Calculated properties

SiMe3(OH) adsorbed on bare Rh(111), coverage 1.01 per nm², intact by vdW-DF2 → shortest bond from adsorbate O to surface Rh 2.37 Å